As measured, CaH2 (orthorhombic, Pnma) has a formation enthalpy of -188.7 kJ/mol (298 K). We ran PBEsol+D3 on CaH2 (Fm-3m) and found that its formation energy is -0.70 eV/atom.